Simulation summary

trigonal Rh3Si2 (P-3m1), Pt atom occupying a Rh lattice site (12-fold site), site fraction 1/18 / r2SCAN / substitution energy: 0.22 eV